Calculated properties

Crystal & Symmetry & Case & Functional & Remark & Result \\
\hline
wurtzite InN & P63mc & H on N's site, charge +2, no free-carrier scattering, averaged over directions & PBEsol (partly with r²SCAN force constants) + T-matrix and Boltzmann transport & the same calculation in r2SCAN missed its lab check on dopants that give free carriers; the defect's scattering is probably a little low; the host's gap nearly or wholly closes in this functional; rough, as an atom is too loosely held to be harmonic & lattice thermal conductivity at 300 K (1e17 defects/cm³) 111 W/(m K); lattice thermal conductivity at 300 K (1e18 defects/cm³) 107 W/(m K); lattice thermal conductivity at 300 K (1e19 defects/cm³) 82.3 W/(m K); lattice thermal conductivity at 300 K (1e20 defects/cm³) 38.8 W/(m K); lattice thermal conductivity at 300 K (1e21 defects/cm³) 13.7 W/(m K) \\
alpha-Al2O3 & R-3c & Cu on Al's site, neutral, 2 unpaired electrons, 1e20 defects/cm³, averaged over directions & r²SCAN + T-matrix and Boltzmann transport & this method missed its lab check; leaves out scattering by the defect's spin or reorientation & lattice thermal conductivity at 300 K (free paths limited by boundaries to 20 nm) 12.1 W/(m K); lattice thermal conductivity at 300 K (free paths limited by boundaries to 100 nm) 19.7 W/(m K); lattice thermal conductivity at 300 K (free paths limited by boundaries to 1000 nm) 29.0 W/(m K) \\
rocksalt magnesium oxide & - & magnesium monovacancy (V_Mg), charge -2, no free-carrier scattering & HSE06 (partly with r²SCAN force constants) + T-matrix and Boltzmann transport & the same calculation in r2SCAN missed its lab check on dopants that give free carriers; the defect's scattering is probably a little low; the change in the bonds probably reaches beyond the atoms calculated; a lower structure may have been missed; this charge state may not be the stable one & lattice thermal conductivity at 300 K (1e17 defects/cm³) 54.8 W/(m K); lattice thermal conductivity at 300 K (1e18 defects/cm³) 54.7 W/(m K); lattice thermal conductivity at 300 K (1e19 defects/cm³) 53.0 W/(m K); lattice thermal conductivity at 300 K (1e20 defects/cm³) 42.8 W/(m K); lattice thermal conductivity at 300 K (1e21 defects/cm³) 22.5 W/(m K) \\
boron nitride & F-43m & Ti substituting for B, charge +1, no free-carrier scattering & HSE06 (partly with r²SCAN force constants) + T-matrix and Boltzmann transport & the same calculation in r2SCAN missed its lab check on dopants that give free carriers; the defect's scattering is probably a little low; from a small supercell, whose images affect the defect strongly & lattice thermal conductivity at 300 K (1e17 defects/cm³) 900 W/(m K); lattice thermal conductivity at 300 K (1e18 defects/cm³) 862 W/(m K); lattice thermal conductivity at 300 K (1e19 defects/cm³) 693 W/(m K); lattice thermal conductivity at 300 K (1e20 defects/cm³) 346 W/(m K); lattice thermal conductivity at 300 K (1e21 defects/cm³) 106 W/(m K) \\
rutile SnO2 & P42/mnm & Y on Sn's site, charge -1, no free-carrier scattering, 1e20 defects/cm³, averaged over directions & r²SCAN + T-matrix and Boltzmann transport & this method missed its lab check on dopants that give free carriers & lattice thermal conductivity at 300 K (with only the defect's mass change) 45.7 W/(m K) \\
wurtzite zinc oxide & - & Bi substituting for Zn, charge +1, no free-carrier scattering, 1e20 defects/cm³, averaged over directions & r²SCAN + T-matrix and Boltzmann transport & this method missed its lab check on dopants that give free carriers; the defect's scattering is probably a little low & lattice thermal conductivity at 300 K (free paths limited by boundaries to 20 nm) 8.82 W/(m K); lattice thermal conductivity at 300 K (free paths limited by boundaries to 100 nm) 14.5 W/(m K); lattice thermal conductivity at 300 K (free paths limited by boundaries to 1000 nm) 19.1 W/(m K) \\
wurtzite GaN & P63mc & Hg on Ga's site, charge -1, no free-carrier scattering, 1e20 defects/cm³ & HSE06 (partly with r²SCAN force constants) + T-matrix and Boltzmann transport & the same calculation in r2SCAN missed its lab check on dopants that give free carriers; the defect's scattering is probably a little low; from a small supercell, whose images affect the defect strongly & lattice thermal conductivity at 300 K (perpendicular to c) 94.9 W/(m K); lattice thermal conductivity at 300 K (along c) 91.8 W/(m K) \\
zincblende indium phosphide & F-43m & Fe substituting for In, neutral, 5 unpaired electrons, 1e20 defects/cm³ & HSE06 (partly with r²SCAN force constants) + T-matrix and Boltzmann transport & the same calculation in r2SCAN missed its lab check; leaves out scattering by the defect's spin or reorientation & lattice thermal conductivity at 300 K (free paths limited by boundaries to 20 nm) 4.16 W/(m K); lattice thermal conductivity at 300 K (free paths limited by boundaries to 100 nm) 10.1 W/(m K); lattice thermal conductivity at 300 K (free paths limited by boundaries to 1000 nm) 23.4 W/(m K) \\
4H-SiC & P63mc & Cr on C's site, 4H polytype, quasi-cubic (k) C site, charge +1, 3 unpaired electrons, Cr relaxed off the site, like an interstitial beside a vacancy, no free-carrier scattering, 1e20 defects/cm³, averaged over directions & r²SCAN + T-matrix and Boltzmann transport & this method missed its lab check on dopants that give free carriers; the defect's scattering is probably a little low; leaves out scattering by the defect's spin or reorientation & lattice thermal conductivity at 300 K (with only the defect's force-constant change) 179 W/(m K) \\
indium gallium zinc oxide & R3m & Al substituting for Zn, ordered model, charge +1, no free-carrier scattering, averaged over directions & HSE06 (partly with r²SCAN force constants) + T-matrix and Boltzmann transport & the same calculation in r2SCAN missed its lab check on dopants that give free carriers; the defect's scattering is probably a little low; the real, disordered material conducts heat much less well & lattice thermal conductivity at 300 K (1e17 defects/cm³) 25.4 W/(m K); lattice thermal conductivity at 300 K (1e18 defects/cm³) 25.4 W/(m K); lattice thermal conductivity at 300 K (1e19 defects/cm³) 25.1 W/(m K); lattice thermal conductivity at 300 K (1e20 defects/cm³) 23.1 W/(m K); lattice thermal conductivity at 300 K (1e21 defects/cm³) 15.9 W/(m K) \\
bixbyite indium oxide & - & P substituting for In, C2-symmetric In site, charge +2, no free-carrier scattering, 1e20 defects/cm³ & PBEsol (partly with r²SCAN force constants) + T-matrix and Boltzmann transport & the same calculation in r2SCAN missed its lab check on dopants that give free carriers & lattice thermal conductivity at 300 K (with only the defect's mass change) 12.3 W/(m K) \\
wurtzite aluminum nitride & - & Au substituting for Al, charge -2, no free-carrier scattering, 1e20 defects/cm³, averaged over directions & PBEsol (partly with r²SCAN force constants) + T-matrix and Boltzmann transport & the same calculation in r2SCAN missed its lab check on dopants that give free carriers; the defect's scattering is probably a little low; may not be converged in the phonon mesh; from a small supercell, whose images affect the defect strongly; rough, as an atom is too loosely held to be harmonic & lattice thermal conductivity at 300 K (free paths limited by boundaries to 20 nm) 25.9 W/(m K); lattice thermal conductivity at 300 K (free paths limited by boundaries to 100 nm) 52.0 W/(m K); lattice thermal conductivity at 300 K (free paths limited by boundaries to 1000 nm) 83.1 W/(m K) \\